Computed values

Formula, Symmetry, System, Theory, Average DOS within approximately ±0.2 eV of the Fermi level [states/eV per atom]
TiSnSe4, -, "sheet, +1.5% biaxial strain in its plane", GGA-PBE, 0.212
Ta4CN3, "Cmmm, orthorhombic", -, LAK, 0.306